## Ta2MoZn [P4/mmm], neutral Zn-on-Ta antisite, 32-atom cell
r²SCAN results
electronic density of states near the Fermi level (within about 0.4 eV): 0.553 states/eV per atom

## Hf$_3$TiSe$_6$Te$_2$ [P2/m]
r²SCAN+D3(BJ) results
electronic density of states near the Fermi level (within about 0.4 eV): 0.264 states/eV per atom

## Fe4CoAl5 [P4/mmm]
r²SCAN results
remark: doubtful
electronic density of states near the Fermi level (within about 0.4 eV): 0.802 states/eV per atom
spin polarization P close to the Fermi level: -70.57 %
maximum local spin moment: 1.249 Bohr magnetons

## TiAlTa$_2$C$_4$ [P2/m], neutral Ta vacancy (V$_{\mathrm{Ta}}$) (site 2 of 2), 32-atom cell
HSE results
electronic density of states near the Fermi level (within about 0.4 eV): 0.165 states/eV per atom

## MgRuAs [Pnma], neutral Ru vacancy, 24-atom cell
r²SCAN+SOC results
electronic density of states near the Fermi level (within about 0.4 eV): 0.412 states/eV per atom

## PdSn$_2$ [Fm-3m]
GGA-PBEsol results
remark: doubtful
electronic density of states near the Fermi level (within about 0.4 eV): 0.375 states/eV per atom

## TaCo$_2$ [Fd-3m], As substitutional on Co (As$_{\mathrm{Co}}$), 1 in 16
optB86b-vdW results
electronic density of states near the Fermi level (within about 0.4 eV): 1.286 states/eV per atom
net magnetic moment of the simulation cell (spin only): 0.002 Bohr magnetons
maximum local spin moment: 0.001 Bohr magnetons

## AcMnOTe$_2$ [C2/m], neutral Ar interstitial (Ar$_{\mathrm{i}}$), 30-atom cell
r²SCAN results
remark: not the ground state
electronic density of states near the Fermi level (within about 0.4 eV): 0.211 states/eV per atom
spin polarization P close to the Fermi level: 49.18 %
net magnetic moment of the simulation cell (spin only): 24.62 Bohr magnetons
maximum local spin moment: 4.098 Bohr magnetons

## IrSn [P-3m1], Ti substitutional on Sn (Ti$_{\mathrm{Sn}}$), 1 in 18
HSE results
remark: doubtful: this method may have relaxed the cell to another structure than the given one
electronic density of states near the Fermi level (within about 0.4 eV): 0.303 states/eV per atom

## HfZrBr4Cl2 [C2]
TM results
remark: doubtful
electronic density of states near the Fermi level (within about 0.4 eV): 0.583 states/eV per atom

## Ge$_5$Se$_3$S$_3$ [Cm]
HSE results
electronic density of states near the Fermi level (within about 0.4 eV): 0.312 states/eV per atom

## Ba$_3$Pd$_4$Zn$_4$ [I-42m]
HSE results
electronic density of states near the Fermi level (within about 0.4 eV): 0.479 states/eV per atom

## La9Co2Sn3 [P-3m1]
r²SCAN results
electronic density of states near the Fermi level (within about 0.4 eV): 0.827 states/eV per atom

## Sc$_4$HfRu [P4/mmm]
GGA-PBEsol results
electronic density of states near the Fermi level (within about 0.4 eV): 1.074 states/eV per atom

## Nb$_5$Cr [Cmmm], Zr substitutional on Nb (Zr$_{\mathrm{Nb}}$) (site 2 of 3), 5% Zr
r²SCAN results
electronic density of states near the Fermi level (within about 0.4 eV): 1.217 states/eV per atom

## Y$_6$GaSb$_2$ [P31m]
r²SCAN results
electronic density of states near the Fermi level (within about 0.4 eV): 1.226 states/eV per atom

## WPd2 [I4/mmm]
GGA-PBEsol results
electronic density of states near the Fermi level (within about 0.4 eV): 0.718 states/eV per atom
Hill shear modulus: 104.3 GPa
polycrystalline Young's modulus (Hill): 273.8 GPa
single-crystal elastic constant C11: 436.9 GPa
single-crystal elastic constant C12: 114.8 GPa
single-crystal elastic constant C13: 181.1 GPa

## beta-ZrSi, Ti substitutional on Zr (Ti$_{\mathrm{Zr}}$), 1 in 12
HSE results
electronic density of states near the Fermi level (within about 0.4 eV): 0.271 states/eV per atom

## L12-ordered CoPt$_3$
HISS results
electronic density of states near the Fermi level (within about 0.4 eV): 0.483 states/eV per atom
spin polarization P close to the Fermi level: -6.45 %
maximum local spin moment: 2.546 Bohr magnetons
measured: ordered moment = 1.64 μB (L1_2 ordered, for Co, bulk, chemically ordered, polarized neutron scattering)

## A15 V$_3$Al, Sn substitutional on Al (Sn$_{\mathrm{Al}}$), 1 in 8
r²SCAN results
electronic density of states near the Fermi level (within about 0.4 eV): 1.376 states/eV per atom

## PtPdSi$_2$ [P2$_1$/m], neutral Si vacancy (V$_{\mathrm{Si}}$) (site 2 of 2), 32-atom cell
r²SCAN results
electronic density of states near the Fermi level (within about 0.4 eV): 0.218 states/eV per atom

## C11b Cr$_2$Al, Mo substitutional on Cr (Mo$_{\mathrm{Cr}}$), 5.56% Mo
GGA-PBEsol results
electronic density of states near the Fermi level (within about 0.4 eV): 0.775 states/eV per atom

## Cu$_3$SbSe$_4$ [P-43m], As substitutional on Sb (As$_{\mathrm{Sb}}$), 1 in 4
r²SCAN+SOC results
electronic density of states near the Fermi level (within about 0.4 eV): 0.414 states/eV per atom

## RuNi$_3$Si$_8$ [Fmmm], Ga substitutional on Si (Ga$_{\mathrm{Si}}$), 1 in 16
rMS-RPBEl results
electronic density of states near the Fermi level (within about 0.4 eV): 0.246 states/eV per atom

## TaPtCuZn [F-43m]
r²SCAN+rVV10 results
electronic density of states near the Fermi level (within about 0.4 eV): 0.362 states/eV per atom

## Sr$_3$Pt$_4$Zn$_4$ [Immm], neutral Zn antisite on the Pt site (Zn$_{\mathrm{Pt}}$) (3-fold site), 33-atom cell
HSE results
electronic density of states near the Fermi level (within about 0.4 eV): 0.303 states/eV per atom

## La$_2$CuIn$_7$ [P4mm]
HSE results
electronic density of states near the Fermi level (within about 0.4 eV): 0.316 states/eV per atom

## SrRh2O6 [P-31m], neutral Sr interstitial, 27-atom cell
MS-B86bl results
electronic density of states near the Fermi level (within about 0.4 eV): 0.518 states/eV per atom
spin polarization P close to the Fermi level: -30.23 %
net magnetic moment of the simulation cell (spin only): 9.832 Bohr magnetons
maximum local spin moment: 0.854 Bohr magnetons

## Sc$_2$FeSiGe [C2/m]
HSE12s results
electronic density of states near the Fermi level (within about 0.4 eV): 0.372 states/eV per atom

## Mg$_3$Au$_2$In [Pmc2$_1$]
HISS results
electronic density of states near the Fermi level (within about 0.4 eV): 0.232 states/eV per atom

## Ti$_4$NbMo$_3$C$_4$ [R3m], neutral H interstitial (H$_{\mathrm{i}}$), 24-atom cell
OFR2 results
electronic density of states near the Fermi level (within about 0.4 eV): 0.745 states/eV per atom

## La$_7$Pt$_2$Te$_2$ [Imm2], K substitutional on La (K$_{\mathrm{La}}$) (3-fold site), 1 in 21
vdW-DF3-opt2 results
electronic density of states near the Fermi level (within about 0.4 eV): 1.054 states/eV per atom